Simulation summary

Within SCAN+rVV10, orthorhombic PtTiO4 [Cmmm, orthorhombic] is found to have an energy relative to the Imm2 structure of -11.13 meV/atom.

Within mBEEF, rock-salt SnS [Fm-3m, cubic] is found to have an energy relative to the Imm2 structure of 38.07 meV/atom.

Within PBEsol+SOC, NbMo [Pm-3m] (remark: doubtful: it includes the strain energy of another functional's geometry) is found to have an energy relative to the Imm2 structure of -28.67 meV/atom.